With HSE06 on r²SCAN geometries, we obtain for the recoil ejection of HfCl from the surface of monoclinic HfO2(-111), initially bare, with 3.1 HCl per nm² added (HfCl launched as a whole along the outward normal, its Hf having 5 bonds to surface O and lying 2.47 Å below the outermost atom, 1.31 nm² surface cell, T = 0 K) (remark: not checked against measurements) an unrelaxed removal energy of neutral HfCl (all atoms fixed) of 20.15 eV. With HSE06 on r²SCAN geometries, we obtain for the recoil ejection of SiHCl2 from the surface of Si(111), with one H on each top Si atom, then modified (added HCl: 5.2 per nm²) (kick along the outward normal to the group SiHCl2 as a whole, which has 1 Si-Si bond to the surface and whose Si lies 2.82 Å below the highest atom, 1.15 nm² cell at 0 K) (remark: the same calculation in r2SCAN missed its lab check on differences between elements' cohesive energies) an unrelaxed removal energy of neutral SiHCl2 (all atoms fixed) of 2.88 eV. With HSE06 on r²SCAN geometries, we obtain for the recoil ejection of GeH from the surface of Ge(100)-(2×1) with H-saturated dimers (1 H on each dimer Ge) (θ = 25° from the outward normal, φ random over open azimuths, GeH kicked as a whole, 3 Ge-Ge surface bonds, Ge 1.45 Å beneath the highest atom, 1.28 nm² cell, T = 0 K) (remark: the same calculation in r2SCAN missed its lab check on differences between elements' cohesive energies) an unrelaxed removal energy of neutral GeH (all atoms fixed) of 5.93 eV. With HSE06 on r²SCAN geometries, we obtain for the recoil ejection of F from the surface of initially bare α-Al2O3(0001), then modified (added HF: 0.7 per nm²) (1.37 nm² slab at 0 K, outermost F launched along the outward normal, 1 bond to substrate Al) (remark: not checked against measurements) an energy to remove a neutral F atom to infinity without relaxation of 7.14 eV.